DFT results

CHN(CH)CH2CH2N adsorbed on Co/Si-terminated CoSi2(110); rev-vdW-DF2; minimum adsorbate–surface C–Si distance 1.86 Å; minimum adsorbate–surface C–Co distance 2.17 Å; minimum adsorbate–surface N–Si distance 1.75 Å; maximum C-N bond length within the adsorbate 1.46 Å; internal C-C bond length of the adsorbate 1.57 Å